Calculated properties

r²SCAN run on LiBe4H5(BH4)4 (001) (space group P4/nmm, no. 129) finished: ionization energy = 7.09 eV